{"formula": "Ir2HfSi", "sg": "P63/mmc", "xc": "r2SCAN", "ρ [g/cm3]": 15.38, "energy of cohesion [eV/atom]": 7.24, "density of states at the Fermi level [per eV per atom]": 0.58}
{"formula": "cubic TiVZnGa", "sg": "No. 216", "xc": "r2SCAN", "ρ [g/cm3]": 6.33, "energy of cohesion [eV/atom]": 3.41, "density of states at the Fermi level [per eV per atom]": 0.60}
{"formula": "orthorhombic Fe4BP", "sg": "No. 31", "xc": "r2SCAN", "ρ [g/cm3]": 7.16, "signed distance to the hull of all other phases (positive above) [meV per atom]": 43, "energy of cohesion [eV/atom]": 4.95, "density of states at the Fermi level [per eV per atom]": 0.43}
{"formula": "tetragonal ordered Rb0.5Na0.5InTe2", "sg": "No. 82", "xc": "r2SCAN+rVV10", "ρ [g/cm3]": 4.62, "signed distance to the hull of all other phases (positive above) [meV per atom]": 64, "energy of cohesion [eV/atom]": 2.89}
{"formula": "FeAg7O2", "sg": "R-3m", "xc": "r2SCAN", "ρ [g/cm3]": 9.13, "signed distance to the hull of all other phases (positive above) [meV per atom]": 18, "energy of cohesion [eV/atom]": 3.47, "density of states at the Fermi level [per eV per atom]": 0.24}
{"formula": "defect chalcopyrite mercury indium selenide", "xc": "PBE", "ρ [g/cm3]": 5.80, "signed distance to the hull of all other phases (positive above) [meV per atom]": -25, "energy of cohesion [eV/atom]": 2.65, "experimental value": "density = 6.3 g/cm³ (defect chalcopyrite)"}
{"formula": "LiCaC2N", "sg": "Cm", "xc": "r2SCAN+rVV10", "ρ [g/cm3]": 2.29, "signed distance to the hull of all other phases (positive above) [meV per atom]": 6, "energy of cohesion [eV/atom]": 5.35}
{"formula": "tetragonal UCoIrAlSi", "sg": "No. 129", "xc": "r2SCAN", "ρ [g/cm3]": 11.08, "energy of cohesion [eV/atom]": 5.83, "density of states at the Fermi level [per eV per atom]": 0.727}
{"formula": "Sm3SnN", "sg": "Pm-3m", "xc": "r2SCAN", "ρ [g/cm3]": 8.15, "signed distance to the hull of all other phases (positive above) [meV per atom]": -14, "density of states at the Fermi level [per eV per atom]": 0.54}
{"formula": "Cs2NiPdF8", "sg": "P4/mmm", "xc": "r2SCAN+U", "ρ [g/cm3]": 4.72}
{"formula": "Mn4NBr5", "sg": "P-3m1", "xc": "r2SCAN+U+rVV10", "ρ [g/cm3]": 4.51, "signed distance to the hull of all other phases (positive above) [meV per atom]": 51, "density of states at the Fermi level [per eV per atom]": 0.01}
{"formula": "orthorhombic CuTaS3", "sg": "No. 62", "xc": "r2SCAN+D4", "ρ [g/cm3]": 5.79}
{"formula": "PbNiPdF6", "sg": "P21", "xc": "r2SCAN+U", "ρ [g/cm3]": 6.02}
{"formula": "rhombohedral PtSnBr6", "sg": "No. 148", "xc": "vdW-DF-cx", "ρ [g/cm3]": 5.74, "signed distance to the hull of all other phases (positive above) [meV per atom]": 55}
{"formula": "SrZn2Sb2", "sg": "P-3m1", "xc": "r2SCAN", "ρ [g/cm3]": 5.63, "signed distance to the hull of all other phases (positive above) [meV per atom]": -42, "energy of cohesion [eV/atom]": 2.57, "density of states at the Fermi level [per eV per atom]": 0.01}
{"formula": "rhombohedral LiBi2OsO6", "sg": "No. 146", "xc": "r2SCAN", "ρ [g/cm3]": 9.27, "signed distance to the hull of all other phases (positive above) [meV per atom]": 27, "energy of cohesion [eV/atom]": 4.51}
{"formula": "orthorhombic NaCuMn3Se4", "sg": "No. 31", "xc": "r2SCAN", "ρ [g/cm3]": 4.40, "signed distance to the hull of all other phases (positive above) [meV per atom]": 12, "energy of cohesion [eV/atom]": 3.63}
{"formula": "tetragonal Co2NbO6", "sg": "No. 136", "xc": "r2SCAN", "ρ [g/cm3]": 5.87, "signed distance to the hull of all other phases (positive above) [meV per atom]": 71, "energy of cohesion [eV/atom]": 5.45, "density of states at the Fermi level [per eV per atom]": 0.28}
{"formula": "1T-hafnium(IV) selenide", "sg": "No. 164", "xc": "r2SCAN", "ρ [g/cm3]": 7.01, "energy of cohesion [eV/atom]": 5.36, "experimental value": "density = 7.46 g/cm³"}
{"formula": "m-lanthanum orthoniobate", "xc": "r2SCAN", "ρ [g/cm3]": 5.85, "signed distance to the hull of all other phases (positive above) [meV per atom]": -84, "energy of cohesion [eV/atom]": 7.05, "experimental value": "density = 5.906 g/cm³ (monoclinic, powder, X-ray density, XRD unit cell)"}
{"formula": "WRu3Ga2", "sg": "P-3m1", "xc": "r2SCAN", "ρ [g/cm3]": 12.40, "signed distance to the hull of all other phases (positive above) [meV per atom]": 13, "energy of cohesion [eV/atom]": 5.73, "density of states at the Fermi level [per eV per atom]": 0.15}
{"formula": "hexagonal SrAlBO4", "sg": "No. 173", "xc": "r2SCAN", "ρ [g/cm3]": 3.82, "energy of cohesion [eV/atom]": 6.37}
{"formula": "Mn3Al2B3O12", "sg": "Ia-3d", "xc": "r2SCAN+U", "ρ [g/cm3]": 4.47, "signed distance to the hull of all other phases (positive above) [meV per atom]": 131}
{"formula": "alpha-PbO2", "sg": "Pbcn", "xc": "PBE", "ρ [g/cm3]": 9.21, "signed distance to the hull of all other phases (positive above) [meV per atom]": 6, "energy of cohesion [eV/atom]": 3.85, "density of states at the Fermi level [per eV per atom]": 0.08, "experimental value": "density = 9.8 g/cm³ (α, columbite, X-ray density); PbO2 (tetragonal, P42/mnm): cohesive energy = 3.3235 eV per atom (0 K)"}